We ran r2SCAN with HSE06 band edges on K incorporated on the Ba sublattice in TaBiBa2O6 (space group C2/m) (under the most favorable growth conditions for the defect) (remark: The perfect crystal gains by a distortion that a defect or a carrier set off in another calculation, so it is probably unstable at 0 K, and these numbers are for the undistorted form) and found that its formation energy with Fermi level at valence band top (charge -1) is 0.89 eV.

We ran r2SCAN+rVV10 with HSE06 band edges on a native S interstitial in ordered Hg0.25Cd0.75S (space group P-43m) (under the most favorable growth conditions for the defect) and found that its formation energy with Fermi level at valence band top (charge +4) is 1.36 eV, its formation energy with Fermi level at valence band top (charge +3) is 0.85 eV, its formation energy with Fermi level at valence band top (charge +2) is 0.67 eV, its formation energy with Fermi level at valence band top (charge +1) is 0.91 eV and its formation energy with Fermi level at valence band top (charge 0) is 1.51 eV.

When Ag vacancy in Ag2MgSiSe3S (space group Cm) (in the growth that favours it most) is calculated with r2SCAN with HSE06 band edges, the formation energy with Fermi level at valence band top (charge 0) is 0.71 eV and the formation energy with Fermi level at valence band top (charge -1) is 0.87 eV.

When Ni incorporated on the Al sublattice in AlK3P2 (space group P-1) (2i site, fractional coordinates 0.35, 0.22, 0.57, growth regime where this defect forms most readily) is calculated with r2SCAN+rVV10 with HSE06 band edges (remark: further charges may be stable), the formation energy with Fermi level at valence band top (charge +1) is 1.24 eV, the formation energy with Fermi level at valence band top (charge 0) is 1.18 eV, the formation energy with Fermi level at valence band top (charge -1) is 1.67 eV, the formation energy with Fermi level at valence band top (charge -2) is 3.17 eV and the formation energy with Fermi level at valence band top (charge -3) is 5.12 eV.